Computed values

1. LaNi2B2C in I4/mmm, r2SCAN structure: HSE06 + Boltzmann transport with a constant mean free path (remark: the same calculation in r2SCAN missed its lab check) 1/(e·abs(mean R_H)) at 295 K 4.87 ×10²² cm⁻³, Hall mobility at 295 K normalized to a 1 nm mean free path 1.05 cm2/V·s
2. cubic SrSi2, at the r2SCAN equilibrium geometry: PBEsol + Boltzmann transport with a constant mean free path (remark: the same calculation in r2SCAN missed its lab check; it has a gap, or nearly one, in some functional, so may be no metal) 1/(e·abs(mean R_H)) at 295 K 0.130 ×10²² cm⁻³, Hall mobility at 295 K normalized to a 1 nm mean free path 5.70 cm2/V·s